Q: What does r2SCAN give for orthorhombic Sc5As4S in Immm?
A: The Sc 3d PDOS per atom integrated over occupied states is 1.8, the band center ε_3d − EF of occupied Sc states is -3.14 eV, the As 4s PDOS per atom integrated over occupied states is 1.6, the band center ε_4s − EF of occupied As states is -11.26 eV, the As 4p PDOS per atom integrated over occupied states is 4.1 and the band center ε_4p − EF of occupied As states is -3.14 eV.

Q: What does r2SCAN give for orthorhombic ScPdGa2 in Pnma?
A: The mean atoms-in-molecules (AIM) charge on Sc is 1.57 e, the mean atoms-in-molecules (AIM) charge on Pd is -0.96 e and the mean atoms-in-molecules (AIM) charge on Ga is -0.31 e.

Q: What does HSE06 give for monoclinic Li2CuCo2O6 in C2/m?
A: The theoretical Eg is 1.4 eV.

Task: estimate the r2SCAN result for orthorhombic Y3Pt2Si2 in Cmcm.
Answer: Bader volume averaged over Y sites 15.8 Å^3, Bader volume averaged over Pt sites 28.8 Å^3 and Bader volume averaged over Si sites 19.2 Å^3